formula, space group, case, method, remark, result
TaMoAs2, "Imm2, #44", "(100) biaxial strain, ε = +2%", rSCAN, -, "density of electronic states g(E) within roughly 0.2 eV on either side of the Fermi level 0.363 states/eV per atom; mean magnitude of the group velocity on the Fermi surface 4.595 10⁵ m/s; strain energy per atom 12.77 meV/atom; average in-plane normal stress (+ tensile, − compressive) 6.085 GPa"
LiCaScF6, "P-6, #174", -, r²SCAN, without LO-TO splitting, ω_max(Γ) 466 cm^-1
LaSc2NC2, "P-3m1, #164", lattice fixed to that of LaSc2NO2, HSE06, -, theoretical band gap E_g 0.00 eV
potassium hexafluoroaurate, "R-3, #148", -, HSE06, -, theoretical band gap E_g 4.43 eV
Pb2Ge3SeTe4, "Imm2, #44", -, LDA, -, m_h* (harmonic average over directions) 0.251 mₑ
calcium peroxide, "Immm, #71", at p = 2.5 GPa, r²SCAN, -, lowest optical phonon frequency at Γ (imaginary shown as negative) 245.4 cm^-1; mean κ_lat (T = 300 K) 15.26 W m-1 K-1; direction-averaged lattice contribution to the thermal conductivity at 300 K with every element isotopically pure 15.41 W m-1 K-1
Li2Ni4AsP3, "Amm2, #38", -, PBEsol, -, enthalpy of formation -0.59 eV atom⁻¹
Y2PdAg, "P4/mmm, #123", "(110) biaxial strain, ε = -2%", r²SCAN, without LO-TO splitting, ω_max(Γ) 182 cm^-1